Simulation summary

Formula & Symmetry & Functional & Result \\
\hline
Sn5As4Se & C2/m & DFT-r2SCAN & formation energy -0.10 eV/atom \\
C$_{10}$H$_{12}$Br$_{4}$CuN$_{2}$ & C2/c & r2SCAN+rVV10 & net magnetic moment 0.03 μB/atom \\